With RPBE, we obtain for O diffusion along the coincidence interface of Mo(110) with N-terminated wurtzite AlN(000-1) (commensurate 6:5 interface supercell, rotated 19.5°, AlN strained 1.4%/-0.6%) (remark: the same calculation in r2SCAN missed its lab check; an idealized interface) an energy of the substitutional O above the most stable state of O there of 0.00 eV and an energy of the interstitial O above the most stable state of O there of 0.43 eV.